Calculated properties

Na2Ca2PAs (space group P4mm) / vdW-DF3-opt1 / me*: 0.23 m₀
Li4CaSb2 (space group R-3m, No. 166) / r2SCAN / me*: 0.38 m₀
Cd3Zn2Te5 (space group I-4m2, No. 119) / r2SCAN / me*: 0.10 m₀
BaLi2SiTe3Se (space group Cm, No. 8) / r2SCAN / me*: 0.37 m₀
In2Al5As4P3 (space group R3m, No. 160) / LDA / me*: 0.35 m₀
NaLi2BN2 (space group I4/mmm, No. 139) / HLE17 / me*: 0.44 m₀
Cd2MnSe3 (space group P63mc) / HSE06 (remark: not the ground state) / me*: 0.12 m₀
MgGeS2 (space group R-3m, No. 166) / AM05 (remark: doubtful) / me*: 0.29 m₀
MgCd4Te2S3 (space group Cm) / PBEsol / me*: 0.11 m₀
GaAl2B2N5 (space group Cm, No. 8) / PBEsol / me*: 0.41 m₀
ZnCdN4F4 (space group C2/m) / r2SCAN+D3(BJ) / me*: 0.81 m₀
Cs2Au2Zn2TeSe3 (space group Cm) / r2SCAN+D4 (remark: doubtful) / me*: 0.34 m₀
Hf2Sn3S4Se6 (space group P3m1, No. 156) / BEEF-vdW / me*: 0.54 m₀
CsVOBr4 (space group C2, No. 5) / r2SCAN+D3(BJ)-ATM (remark: doubtful) / me*: 3.33 m₀
Ca6ZrSe2S6 (space group Fm-3m) / r2SCAN / me*: 0.68 m₀
Sc5AuS8 (space group F-43m, No. 216) / PBEsol / me*: 0.34 m₀